When the (001) surface plane of Ni₄CuSe₈ (nickel copper selenide) (No. 216) (film 4.9 angstroms in thickness) is calculated with DFT (LDA), the DOS near EF (about ±0.2 eV) is 0.687 states/eV per atom.

We ran rev-vdW-DF2 on AlB₃N₂P₂ (No. 8) and found that its formation enthalpy is -0.36 eV per atom.